| crystal | system | functional | remark | result |
|---|---|---|---|---|
| Ruddlesden-Popper Sr2TiO4 | (001) film at -0.5% biaxial strain, space group I4/mmm, the ideal Ruddlesden-Popper cell's axes a ≤ b, single domain at 0 K and fixed strain | LDA | the same calculation in r2SCAN+rVV10 missed its lab check | avg. static dielectric constant κ 44.5; through-thickness static relative permittivity 19.1; total (electronic + ionic) dielectric constant along a 57.1; static dielectric tensor component εbb 57.1; total (ionic + electronic) dielectric constant in the c direction 19.1 |
| TiO₂ in its rutile form | (111) film at -3% biaxial strain, space group Cm, the ideal rutile cell's axes a ≤ b, single domain at 0 K and fixed strain | LDA | the same calculation in r2SCAN+rVV10 missed its lab check; a very soft mode makes the permittivity uncertain normal to the film; functionals disagree over twofold along one direction; functionals disagree on how polar it is; the cell is polar, so this may be a frozen ferroelectric's response; undoped rutile TiO2 comes out much too soft | avg. static dielectric constant κ 460; through-thickness static relative permittivity 1100; total (electronic + ionic) dielectric constant along a 463; static dielectric tensor component εbb 463; total (ionic + electronic) dielectric constant in the c direction 454 |
| germanium-doped Pca2_1 ZrO₂ (6.25% of cation sites) with the dopants filling neighbouring cation planes perpendicular to the polar c axis successively | supercell of Zr₃₀Ge₂O₆₄, σij = 0 for all components | r2SCAN+rVV10 | - | orientationally averaged static dielectric constant, clamped cell 29.0; static dielectric tensor component ε11 at fixed strain, with 1 along the long axis a 21.9; static dielectric constant along b at fixed strain 29.5; static dielectric tensor component ε33 at fixed strain, with 3 along the polar axis c 35.6 |
| Gd/Ta co-doped tetragonal Hf₀.₅Zr₀.₅O₂ (P42/nmc) with 3.12% Gd and 3.12% Ta on the cation sites | fully relaxed, single Hf₁₅Zr₁₅GdTaO₆₄ SQS | r2SCAN+rVV10 | this method missed its lab check; the cell is held, and may deform if free; functionals disagree widely | orientationally averaged static dielectric constant, clamped cell 71.4; lowest principal static dielectric constant at constant strain 18.3; ε2^S (static, ε1^S ≤ ε2^S ≤ ε3^S, principal values) 92.5; maximum principal static dielectric constant, strain-clamped 103.3 |
| monoclinic (P21/c) Hf0.5Zr0.5O2 with In on 12.5% of the cation sites and Nb on 12.5% of the cation sites | stress-free, one quasi-random Hf12Zr12In4Nb4O64 cell | r2SCAN+rVV10 | - | orientationally averaged static dielectric constant, clamped cell 20.0; lowest principal static dielectric constant at constant strain 16.0; ε2^S (static, ε1^S ≤ ε2^S ≤ ε3^S, principal values) 21.4; maximum principal static dielectric constant, strain-clamped 22.6 |
| polar Pca2₁ phase of HfO₂ doped with N on 3.12% of anion sites and compensated by vacancies on 1.56% of O sites | (001)-oriented film, +2% biaxial strain, Hf₃₂O₆₁N₂ supercell | PBEsol | not checked against measurements | orientationally averaged static dielectric constant, clamped cell 24.5; through-thickness static dielectric constant at fixed strain 24.4; ⟨ε∞⟩ 5.21; static dielectric tensor component ε11 at fixed strain, with 1 along the long axis a 21.7; static dielectric constant along b at fixed strain 27.3; static dielectric tensor component ε33 at fixed strain, with 3 along the polar axis c 24.4 |
| tetragonal ZrO₂ in P42/nmc with Al at 6.25% and Ce at 3.12% of the cation sites and O vacancies at 1.56% of the O sites for charge neutrality | fully relaxed, single Zr₂₉Al₂CeO₆₃ SQS | PBEsol | the same calculation in r2SCAN+rVV10 missed its lab check; the tetragonal cell is distorted, and is tetragonal only on average | orientationally averaged static dielectric constant, clamped cell 39.4; lowest principal static dielectric constant at constant strain 21.6; ε2^S (static, ε1^S ≤ ε2^S ≤ ε3^S, principal values) 45.9; maximum principal static dielectric constant, strain-clamped 50.7 |
| lanthanum- and scandium-doped Pca2_1 HfO₂ with the two dopants on 6.25% and 6.25% of the cation sites respectively and 3.12% of the O sites vacant for charge compensation | fully relaxed, single Hf₂₈La₂Sc₂O₆₂ SQS | r2SCAN+rVV10 | - | orientationally averaged static dielectric constant, clamped cell 21.9; static dielectric tensor component ε11 at fixed strain, with 1 along the long axis a 19.9; static dielectric constant along b at fixed strain 22.1; static dielectric tensor component ε33 at fixed strain, with 3 along the polar axis c 23.7 |
| Ge-alloyed polar Pca2₁ Hf₀.₅Zr₀.₅O₂ with Ge on 6.25% of cation sites | (111) film, biaxial strain ε = -2%, one quasi-random cation arrangement in a Hf₁₅Zr₁₅Ge₂O₆₄ cell | LDA | not checked against measurements | orientationally averaged static dielectric constant, clamped cell 23.2; through-thickness static dielectric constant at fixed strain 25.4; ⟨ε∞⟩ 5.30; static dielectric tensor component ε11 at fixed strain, with 1 along the long axis a 19.2; static dielectric constant along b at fixed strain 24.4; static dielectric tensor component ε33 at fixed strain, with 3 along the polar axis c 26.2 |
| tetragonal (P42/nmc) HfO2 with uncompensated vacancies on 6.25% of the O sites | stress-free, Hf32O60 cell | HSE06 | the same calculation in r2SCAN+rVV10 missed its lab check; the tetragonal cell is distorted, and is tetragonal only on average | orientationally averaged static dielectric constant, clamped cell 41.8; lowest principal static dielectric constant at constant strain 19.0; ε2^S (static, ε1^S ≤ ε2^S ≤ ε3^S, principal values) 45.4; maximum principal static dielectric constant, strain-clamped 60.9 |
| P21/c ZrO₂ with 12.5% of the cations replaced by Al and 12.5% by Nb | fully relaxed, single Zr₂₄Al₄Nb₄O₆₄ SQS | LDA | - | orientationally averaged static dielectric constant, clamped cell 20.5; lowest principal static dielectric constant at constant strain 16.9; ε2^S (static, ε1^S ≤ ε2^S ≤ ε3^S, principal values) 21.5; maximum principal static dielectric constant, strain-clamped 23.2 |
| La/Ta co-doped tetragonal ZrO₂ (P42/nmc) with 6.25% La and 6.25% Ta on the cation sites | on a (001) polar-phase template at 0% epitaxial strain, in its own energetically favored orientation, one Zr₂₈La₂Ta₂O₆₄ quasirandom configuration | r²SCAN | the same calculation in r2SCAN+rVV10 missed its lab check | orientationally averaged static dielectric constant, clamped cell 56.0; zero-frequency out-of-plane permittivity, strain-clamped, with in-plane fourfold axis 80.7; lowest principal static dielectric constant at constant strain 20.2; ε2^S (static, ε1^S ≤ ε2^S ≤ ε3^S, principal values) 63.1; maximum principal static dielectric constant, strain-clamped 84.6 |
| ZrO₂ in the tetragonal P42/nmc phase | epitaxially strained to the (111) plane of the polar phase at 0% biaxial strain, in its own lowest-energy orientation | r²SCAN | the same calculation in r2SCAN+rVV10 missed its lab check | orientationally averaged static dielectric constant, clamped cell 56.7; clamped out-of-plane static dielectric constant, with the fourfold axis tilted about 55° from the normal 59.2; lowest principal static dielectric constant at constant strain 17.9; ε2^S (static, ε1^S ≤ ε2^S ≤ ε3^S, principal values) 71.6; maximum principal static dielectric constant, strain-clamped 80.6 |
| perovskite-phase SrTiO₃ with Ca occupying 4 of the Sr sites in 8 formula units | one quasi-random cell, (110) film clamped to the lattice of SrRuO3, space group P1, pseudocubic axes a ≤ b, single domain at 0 K and fixed strain | r2SCAN+rVV10 with PBEsol's Born charges and ε∞ | this method missed its lab check; the perovskite cell's tilts and polarity may come from its cation order; functionals give different space groups; for one orientation of the dopants; the cell is polar, so this may be a frozen ferroelectric's response; omits the quantum motion that keeps real SrTiO3 non-polar | avg. static dielectric constant κ 454; through-thickness static relative permittivity 130; total (electronic + ionic) dielectric constant along a 212; static dielectric tensor component εbb 43.0; total (ionic + electronic) dielectric constant in the c direction 1110 |
| P42/nmc tetragonal ZrO₂, Ca on 3.12% of cation sites, compensating O vacancies on 1.56% of O sites | on a (001) polar-phase template at -1% epitaxial strain, in its own energetically favored orientation, one Zr₃₁CaO₆₃ quasirandom configuration | LDA | the same calculation in r2SCAN+rVV10 missed its lab check | orientationally averaged static dielectric constant, clamped cell 38.0; zero-frequency out-of-plane permittivity, strain-clamped, with in-plane fourfold axis 48.1; lowest principal static dielectric constant at constant strain 21.1; ε2^S (static, ε1^S ≤ ε2^S ≤ ε3^S, principal values) 43.9; maximum principal static dielectric constant, strain-clamped 48.9 |
| t-phase HfO₂ (space group P42/nmc) with 9.38 cation% Ti | fully relaxed, single Hf₂₉Ti₃O₆₄ SQS | HSE06 | the same calculation in r2SCAN+rVV10 missed its lab check; the tetragonal cell is distorted, and is tetragonal only on average; the cell is held, and may deform if free; linear only in small fields | orientationally averaged static dielectric constant, clamped cell 46.1; lowest principal static dielectric constant at constant strain 18.0; ε2^S (static, ε1^S ≤ ε2^S ≤ ε3^S, principal values) 48.2; maximum principal static dielectric constant, strain-clamped 72.0 |